free-standing HfO2 slab (parent phase: monoclinic P21/c, orientation: (-111), cation layers: 6), bare, doped with 1 Nb for Hf and 1 N for O per 44 Å² cell, dopants in the outermost cation layer by r2SCAN on r2SCAN+rVV10 geometries (remark: the same calculation in r2SCAN+rVV10 missed its lab check) => segregation energy from the film's middle (negative if favorable) -0.499 eV per Nb